Computed values

According to PW6B95-D3(BJ)//ωB97X-D3(BJ), the protolytic cleavage of a ligand from In(CH3)3 by (CH3)3CNH2 yielding In((CH3)3CNH)(CH3)2 and CH4 in the gas phase has a 298 K reaction enthalpy of -49.2 kJ mol⁻¹.

At the PW6B95-D3(BJ)//ωB97X-D3(BJ) level, the metathesis reaction Ti(CH3)Cl3 + Zn(C2H5)2 → Ti(C2H5)(CH3)Cl2 + Zn(C2H5)Cl in the gas phase (remark: not checked against measurements) shows a 298 K reaction enthalpy of 3.5 kJ mol⁻¹.

According to PBE0-D3(BJ)//ωB97X-D3(BJ), the homogeneous gas-phase protolytic reaction between AlF3 and PH3 producing Al(PH2)F2 and HF has a 298 K reaction enthalpy of 109.3 kJ mol⁻¹.

According to r2SCAN-D4//ωB97X-D3(BJ), the gas-phase ligand exchange Co(Me-amd)2 + SiH2Cl2 → Co(Me-amd)Cl + SiH2ClN(C(CH3)(NCH3))(CH3) (Me-amd: N,N'-dimethylacetamidinate) (remark: not checked against measurements) has a 298 K reaction enthalpy of -22.3 kJ mol⁻¹.